DFT results

When In3GaO6 (space group Pna2_1, No. 33) is calculated with HSE06, the E_form is -1.68 eV per atom.

When TlCa15ScSi7O32 (space group Pm, No. 6) is calculated with PBE0, the net magnetization is 0.00 μB/atom.

When a dilute Tm solute in TmMg7B16 (space group P6/mmm) is calculated with r2SCAN, the dissolution energy of the dopant is -1.75 eV, the dopant solution enthalpy ΔH_sol at the solid solubility limit is 0.66 eV, the volume change per dopant atom is 6.7 Å³ and the vacancy–solute binding energy Eb is 0.01 eV.

When GaOF (space group Pmmn, No. 59) is calculated with HSE06, the computed direct gap Eg^dir is 5.01 eV.

We ran r2SCAN on Hg3Ti6N4 (space group P63/mmc) and found that its modulus of rigidity (G) is 86 GPa and its Young's modulus (Y) is 220 GPa.

We ran r2SCAN on MgTi3V2Si2O16 (space group P2_1/c, No. 14) and found that its volume per atom is 11.5 Å3/atom.

When CdInAsTe (space group Pmn21) is calculated with r2SCAN+rVV10, the volume per atom is 31.2 Å3/atom.

We ran PBEsol on Na3Zr12C8O8 (space group R-3m, No. 166) and found that its bulk modulus is 133 GPa.

When a (11-20)-oriented w-boron nitride surface (space group P6_3mc, No. 186) is calculated with r2SCAN, the valence band maximum below the vacuum level is 6.95 eV.

We ran r2SCAN on a (10-12)-oriented SrLaCuZnSi2 surface (space group P3m1, No. 156) and found that its surface energy γ is 1.04 J/m2.

We ran PBEsol on Cu5S3 (space group C2/m, No. 12) and found that its E_form is -0.16 eV per atom.

We ran r2SCAN on Li5Ti10B24 (space group P6/mmm, No. 191) and found that its net magnetization is 0.00 μB/atom.

We ran r2SCAN on LaIrIn (space group P63/mmc) and found that its net magnetization is 0.00 μB/atom.

When a (001)-oriented Tl2MgO4 surface (space group P4_122, No. 91) is calculated with r2SCAN (remark: may be polar), the surface energy γ is 1.18 J/m2.

When GeSi15C16 (space group Pmm2, No. 25) is calculated with r2SCAN+rVV10, the volume per atom is 10.4 Å3/atom.

When the (100) surface of half-Heusler ScAuSn (space group F-43m) (slab: large) is calculated with RPBE, the H adsorption energy (RPBE) is -0.13 eV, the *CO adsorption energy ΔE from RPBE is -0.75 eV and the RPBE adsorption energy of H relative to that of CO is 0.62 eV.

We ran r2SCAN+rVV10 on Zr3Te4 (space group P6_3/m, No. 176) and found that its modulus of rigidity (G) is 31 GPa and its Young's modulus (Y) is 77 GPa.

We ran HSE06+D3 on Cs4TaAsS3 (space group P-1, No. 2) and found that its E_form is -1.16 eV per atom.

We ran r2SCAN on ZnBeF4 (zinc fluoroberyllate) (space group P3_121, No. 152) and found that its net magnetization is 0.00 μB/atom.

When spinel cadmium aluminum oxide (space group Fd-3m, No. 227) is calculated with HSE06, the volume per atom is 10.5 Å3/atom.

We ran r2SCAN on Al4C2SeS (space group I-4, No. 82) and found that its volume per atom is 15.8 Å3/atom.

When a (331)-oriented ScPt2Zn surface (space group Fm-3m, No. 225) is calculated with r2SCAN, the work function φ is 4.35 eV.

When a (21-31)-oriented HfNb3O6 surface (space group R-3, No. 148) is calculated with r2SCAN, the surface energy γ is 1.31 J/m2.

When GeH2TeO6 (space group P1, No. 1) is calculated with HSE06, the computed direct gap Eg^dir is 4.20 eV.

We ran PBEsol on MgNiIr (space group Imma, No. 74) and found that its bulk modulus is 177 GPa.

We ran r2SCAN+rVV10 on Ba2BiTaO6 (space group R-3) and found that its net magnetization is 0.00 μB/atom.

We ran r2SCAN on NiCo2Te6 (space group C2/m, No. 12) and found that its volume per atom is 22.4 Å3/atom.

We ran r2SCAN+rVV10 on a (001)-oriented Li4CuGa2SbS8 surface (space group P-42m, No. 111) and found that its surface energy γ is 0.65 J/m2.

We ran r2SCAN on Mn5RhIr4Pd (space group P4/mmm, No. 123) and found that its density is 13.78 g/cc, its energy relative to the most stable decomposition products is 16 meV/atom, its atomisation energy per atom is 5.36 eV per atom and its DOS at EF is 0.61 per eV per atom.

When Ba4La2Ti3Nb2O18 (space group R-3m) is calculated with HSE06, the net magnetization is 0.00 μB/atom.

We ran r2SCAN+rVV10 on In2IrO6 (space group P4_2/mnm, No. 136) and found that its E_form is -1.33 eV per atom.

We ran PBEsol on Zr4O5N2 (space group C2/m) and found that its density is 5.01 g/cc and its energy relative to the most stable decomposition products is 83 meV/atom.